Calculated properties

| crystal | symmetry | system | theory | remark | result |
|---|---|---|---|---|---|
| rhombohedral Cd$_{7}$S$_{6}$Se | R3m | neutral H interstitial, 42-atom simulation cell | r2SCAN | - | maximum host-atom displacement 0.744 angstrom |
| orthorhombic intermetallic TiNb$_{3}$Co$_{4}$Cu$_{2}$ | Amm2 | - | HSE06 | - | computed energy band gap 0.00 eV |
| monoclinic Mn$_{2}$CoS$_{5}$O | Cm | - | HSE12s | - | net spin moment 0.56 μ_B/atom |
| tetragonal intermetallic TaCo$_{8}$ | I4/mmm | (110)-oriented surface, t$_{film}$ = 10.6 Å | HSE06 | - | net spin moment 1.45 μ_B/atom |
| tetragonal intermetallic WZnAl$_{2}$ | I$\bar{4}$m2 | (100)-oriented surface, t$_{film}$ = 5.5 Å | PET-MAD-S 1.6 (machine-learned potential) | - | surface energy per unit area 2.39 J m-2 |
| tetragonal ScZr$_{4}$N$_{5}$ (scandium zirconium nitride) | I4/m | (110)-oriented surface, t$_{film}$ = 10.1 Å | PBEsol | - | computed energy band gap 0.00 eV |
| monoclinic Sn$_{3}$Se$_{4}$ (tin selenide) | C2/m | (001)-oriented surface, t$_{film}$ = 18.6 Å | PBEsol | - | average DOS within approximately ±0.2 eV of the Fermi level 0.421 states/eV per atom |
| rhombohedral MgHfAs$_{2}$ (magnesium hafnium arsenide) | R3m | (11$\bar{2}$0)-oriented surface, t$_{film}$ = 5.7 Å | PBEsol | - | surface energy per unit area 1.23 J m-2 |
| cubic Li$_{3}$LaNb$_{4}$O$_{12}$ (lithium lanthanum niobium oxide) | Im$\bar{3}$ | substitutional Bi on the Nb site, 1 out of 8 | vdW-DF-C09 | - | average DOS within approximately ±0.4 eV of the Fermi level 0.113 states/eV per atom |
| monoclinic magnesium metavanadate (MgV$_{2}$O$_{6}$) | C2/c | substitutional In on the Mg site, 1 out of 4 | PBEsol | - | total magnetization of the cell 1 Bohr magnetons; max. atomic spin moment m$_{s}$ 0.144 Bohr magnetons |
| hexagonal intermetallic LaGaAl | P6$_{3}$/mmc | substitutional Ge on the Al site, 1 out of 8 | r2SCAN | - | average DOS within approximately ±0.4 eV of the Fermi level 0.491 states/eV per atom |
| tetragonal intermetallic MoRh$_{4}$Pt$_{4}$ | I4/mmm | (100)-oriented surface, t$_{film}$ = 4.1 Å | r2SCAN | - | surface energy per unit area 2.46 J m-2 |
| tetragonal SrPd$_{4}$Si$_{2}$ (strontium palladium silicide) | P4$_{2}$/mnm | neutral Pd monovacancy, 28-atom simulation cell | r2SCAN | - | average DOS within approximately ±0.4 eV of the Fermi level 0.436 states/eV per atom |
| tetragonal LaCoGeN | P4/nmm | (100)-oriented surface, t$_{film}$ = 5.7 Å | HSE06 | - | net spin moment 0.36 μ_B/atom |
| orthorhombic Zr$_{2}$Ti$_{4}$VN$_{7}$ (zirconium titanium vanadium nitride) | Imm2 | - | PBEsol | - | average DOS within approximately ±0.4 eV of the Fermi level 0.472 states/eV per atom; G$_{Hill}$ 178.8 GPa; VRH Young's modulus 444.3 GPa; Hill-averaged Poisson ratio 0.242 |
| Cs2UBr6 | Fm-3m | neutral Cs vacancy, 36-atom cell, from the pure elements | SOGGA | doubtful: it includes the strain energy of another functional's geometry | defect formation enthalpy ΔH$_{f}$ 2.39 eV |